r²SCAN predicts that Ba2ZnTeO6 [C2/m] (temperature: 300) has a lattice thermal conductivity along c at 300 K by the Boltzmann equation in r2SCAN of 1.16 W/(m K).

r2SCAN+rVV10 predicts that Ga4GeSb2Te [I-4] (temperature: 300) has a lattice thermal conductivity along c at 300 K by the Boltzmann equation in r2SCAN of 12.01 W/(m K).

r2SCAN+rVV10 gives tungsten sulfide selenide [Pnma] (temperature: 300) a lattice thermal conductivity along c at 300 K by the Boltzmann equation in r2SCAN of 62.09 W/(m K).

r2SCAN+rVV10 gives SnSiTe3 [P21/c] (temperature: 300) a lattice thermal conductivity along c at 300 K by the Boltzmann equation in r2SCAN of 0.63 W/(m K).

r²SCAN predicts that Zn2TeS [I-42d] (temperature: 300) has a lattice thermal conductivity along c at 300 K by the Boltzmann equation in r2SCAN of 14.51 W/(m K).

r2SCAN+rVV10 predicts that ZnCd2Te3 [Imm2] (temperature: 300) has a lattice thermal conductivity along c at 300 K by the Boltzmann equation in r2SCAN of 4.51 W/(m K).

r2SCAN+rVV10 predicts that indium sesquiselenide [Cc] (temperature: 300) has a lattice thermal conductivity along c at 300 K by the Boltzmann equation in r2SCAN of 2.57 W/(m K). When In2Se3 (α) is measured, the thermal conductivity is 1.05 W/(m K) (300 K).

r2SCAN+rVV10 predicts that AgCdAlTe3 [I-42d] (temperature: 300) has a lattice thermal conductivity along c at 300 K by the Boltzmann equation in r2SCAN of 1.38 W/(m K).

r2SCAN+rVV10 gives Bi2SnTe4 [R-3m] a lattice thermal conductivity along c at 300 K by the Boltzmann equation in r2SCAN of 0.60 W/(m K), a free path beyond which half of the heat is carried at 300 K by the Boltzmann equation in r2SCAN of 14.4 nm, a mean lattice thermal conductivity with one isotope of each element at 300 K by the Boltzmann equation in r2SCAN of 1.17 W/(m K) and a share of the heat-carrying phonons' scattering that is by four-phonon collisions at 300 K by the Boltzmann equation in r2SCAN of 10.1 %.

r²SCAN predicts that Ba3MgTa2O9 [P63/mmc] (temperature: 300) has a lattice thermal conductivity along c at 300 K by the Boltzmann equation in r2SCAN of 3.19 W/(m K).

r²SCAN predicts that Sr3AlO4F [I4/mcm] has a lattice thermal conductivity along c at 300 K by the Boltzmann equation in r2SCAN of 1.77 W/(m K).

r²SCAN gives Al4SiC4 [Pnma] (temperature: 300) a lattice thermal conductivity along c at 300 K by the Boltzmann equation in r2SCAN of 16.55 W/(m K) and a rise in the lattice thermal conductivity in r2SCAN at 300 K with one isotope of each element of 0.64 %.